Calculated properties

PBEsol on r2SCAN geometries run on NbB2 (space group P6/mmm), V migration by the interstitial mechanism (remark: not checked against measurements) finished: migration barrier within the (001) plane = 1.21 eV, 3D migration barrier = 1.99 eV, formation energy of the highest transition state for V migration, referenced to bulk V = 9.36 eV, E_int − E_min, with E_int for the true interstitial and E_min for the lowest-energy form, on a host site = 0.86 eV, diffusion barrier between interstitial sites, excluding paths that rest on a host atom's site = 0.36 eV
r2SCAN on HSE06 geometries run on cubic Y₂O₃, Y monovacancy paired with a H interstitial, charge -1, spin 1/2, on the Y site with 6 O at a mean 2.28 Å, about C1 symmetry, nucleus: O with 3 Y at 2.15 to 2.19 Å, 3.25 Å from the atom with the most spin, mean of 2 alike (remark: this charge is never the stable one) finished: ¹⁷O quadrupolar coupling constant CQ = -1.87 MHz, net unpaired spin inside the atomic Voronoi polyhedron = 0.037 electrons
ωB97X-D3(BJ) run on gas-phase protolysis Rh(CH2CHCH2)3 + CH3C(O)OH → Rh(CH2CHCH2)2(CH3C(O)O) + CH3CHCH2 finished: length of the newly formed Rh–O bond in the first product = 2.19 angstrom, Mayer's bond order for the new rhodium-oxygen bond in the first-listed product = 0.79, Hirshfeld atomic charge of rhodium in product 1 = 0.44 e, interatomic distance R(H-C) of the newly created bond in the second product = 1.10 angstrom, Mayer bond order of the new H-C bond in the second product = 0.96
HSE06 on r2SCAN geometries run on amorphous In-Ga-Zn oxide (In:Ga:Zn = 1:4:1), O atom (bonded to 3 Ga at 1.87 to 1.93 Å), defect-free, quenched sample 5 (remark: such values missed their lab check; a learned potential made the glass) finished: C_Q(¹⁷O) = 6.20 MHz